| Compound | Functional | Remark | Result |
|---|---|---|---|
| single Ir adatom at a type-A step edge (square microfacet) of Ru(0001) | DFT-PBEsol | the same calculation in r2SCAN+rVV10 missed its lab check on barriers | hopping activation energy on the upper side of the step, on the terrace 0.659 eV; hop barrier for an adatom attached at the step's foot, moving along the step 1.258 eV; energy barrier for an adatom at the upper step edge to hop down to the lower terrace 0.975 eV; excess energy of the hop-down transition state over the terrace-hop transition state 0.322 eV; step-descent barrier by exchange, from the upper step edge 0.568 eV; excess energy of the exchange-descent transition state over the terrace-diffusion transition state -0.085 eV |
| single Cu adatom at an Sb-substituted A-type step of Cu(111), with every second edge atom replaced by Sb | RPBE | the same calculation in r2SCAN+rVV10 missed its lab check on barriers; the adatom is metastable, as it's lower once it enters or rearranges the surface; the added element's arrangement is assumed | hopping activation energy on the upper side of the step, on the terrace 0.086 eV; hop barrier for an adatom attached at the step's foot, moving along the step 0.194 eV; energy barrier for an adatom at the upper step edge to hop down to the lower terrace 0.713 eV; excess energy of the hop-down transition state over the terrace-hop transition state 0.627 eV; step-descent barrier by exchange, from the upper step edge 0.416 eV; excess energy of the exchange-descent transition state over the terrace-diffusion transition state 0.331 eV |
| single Cu adatom at a type-A step edge (square microfacet) of Al(111) | RPBE | the same calculation in r2SCAN+rVV10 missed its lab check on barriers | hopping activation energy on the upper side of the step, on the terrace 0.052 eV; hop barrier for an adatom attached at the step's foot, moving along the step 0.490 eV; energy barrier for an adatom at the upper step edge to hop down to the lower terrace 0.258 eV; excess energy of the hop-down transition state over the terrace-hop transition state 0.113 eV; step-descent barrier by exchange, from the upper step edge 0.011 eV; excess energy of the exchange-descent transition state over the terrace-diffusion transition state -0.134 eV |
| single Rh adatom at an Si-substituted A-type step of Rh(111), with every second edge atom replaced by Si | DFT-PBEsol | the same calculation in r2SCAN+rVV10 missed its lab check on barriers; the adatom is metastable, as it's lower once it enters or rearranges the surface; the added element's arrangement is assumed | hopping activation energy on the upper side of the step, on the terrace 0.164 eV; hop barrier for an adatom attached at the step's foot, moving along the step 0.888 eV; energy barrier for an adatom at the upper step edge to hop down to the lower terrace 0.679 eV; excess energy of the hop-down transition state over the terrace-hop transition state -0.214 eV; step-descent barrier by exchange, from the upper step edge 0.092 eV; excess energy of the exchange-descent transition state over the terrace-diffusion transition state -0.801 eV |
| one adsorbed molybdenum atom at a step with a triangular microfacet (B type) on the (111) surface of iridium | r2SCAN+rVV10 | this method missed its lab check on barriers | hopping activation energy on the upper side of the step, on the terrace 0.584 eV; energy barrier for an adatom at the upper step edge to hop down to the lower terrace 0.573 eV; excess energy of the hop-down transition state over the terrace-hop transition state 0.170 eV; step-descent barrier by exchange, from the upper step edge 0.310 eV; excess energy of the exchange-descent transition state over the terrace-diffusion transition state -0.093 eV |
| single Mg atom adsorbed at a close-packed step of Mo(110) | DFT-PBEsol | the same calculation in r2SCAN+rVV10 missed its lab check on barriers | hopping activation energy on the upper side of the step, on the terrace 0.195 eV; hop barrier for an adatom attached at the step's foot, moving along the step 0.242 eV; energy barrier for an adatom at the upper step edge to hop down to the lower terrace 0.602 eV; excess energy of the hop-down transition state over the terrace-hop transition state 0.524 eV |
| single Cu adatom at a type-A step edge (square microfacet) of Pt(111) | DFT-PBEsol | the same calculation in r2SCAN+rVV10 missed its lab check on barriers | hopping activation energy on the upper side of the step, on the terrace 0.195 eV; hop barrier for an adatom attached at the step's foot, moving along the step 0.650 eV; energy barrier for an adatom at the upper step edge to hop down to the lower terrace 0.310 eV; excess energy of the hop-down transition state over the terrace-hop transition state 0.035 eV; step-descent barrier by exchange, from the upper step edge 0.646 eV; excess energy of the exchange-descent transition state over the terrace-diffusion transition state 0.371 eV |
| a single Ag adatom at a close-packed step of Ag(100) | RPBE | the same calculation in r2SCAN+rVV10 missed its lab check on barriers | hopping activation energy on the upper side of the step, on the terrace 0.369 eV; hop barrier for an adatom attached at the step's foot, moving along the step 0.220 eV; energy barrier for an adatom at the upper step edge to hop down to the lower terrace 0.438 eV; excess energy of the hop-down transition state over the terrace-hop transition state 0.109 eV; step-descent barrier by exchange, from the upper step edge 0.449 eV; excess energy of the exchange-descent transition state over the terrace-diffusion transition state 0.120 eV |
| Ni/Ni(111), single adatom at a B-type step | r2SCAN+rVV10 | this method missed its lab check on barriers | hopping activation energy on the upper side of the step, on the terrace 0.084 eV; hop barrier for an adatom attached at the step's foot, moving along the step 0.413 eV; energy barrier for an adatom at the upper step edge to hop down to the lower terrace 0.704 eV; excess energy of the hop-down transition state over the terrace-hop transition state 0.589 eV; step-descent barrier by exchange, from the upper step edge 0.325 eV; excess energy of the exchange-descent transition state over the terrace-diffusion transition state 0.210 eV |